r²SCAN run on low-density amorphous structure of InGaZnO4 at 4.75 grams per cubic centimetre, Zn atom (bonded to 4 O at 1.89 to 2.05 Å), quenched structure 1, no defects (remark: such values missed their lab check; a learned potential made the glass) finished: ⁶⁷Zn quadrupole coupling constant (C_Q) = 24.0 MHz, EFG tensor asymmetry = 0.52